r²SCAN run on hexagonal Zr₃Co₃Ge₃H₂ [P-62m] finished: DOS(EF) = 0.43 per eV per atom
r²SCAN run on monoclinic TiV₆Mo₂ [C2/m] finished: DOS(EF) = 1.21 per eV per atom